Calculated properties

crystal & symmetry & theory & formation energy [eV per atom] \\
\hline
Y₃Pt₂Ag & Cmmm, No. 65 & DFT-r2SCAN & -0.97 \\
Pd₂CuZn₆ & P6/mmm, No. 191 & DFT-r2SCAN & -0.25 \\
Hf₃Ir₂Ga₃ & P-62m, No. 189 & DFT-r2SCAN & -0.74 \\
La₅Te₇ & C2/m, No. 12 & r2SCAN+rVV10 & -1.83 \\